{"formula": "ScMgB", "sg": "P-3m1", "xc": "r2SCAN", "bare Drude plasma energy [eV]": 4.27, "lowest principal unscreened plasma frequency [eV]": 2.90, "lowest bulk plasmon energy [eV]": 15.44, "quasi-static Q_LSPR (−ε1/ε2) at 633 nm": 0.60, "solar absorptivity of the opaque material [%]": 31, "VLT (10 nm film) [%]": 30}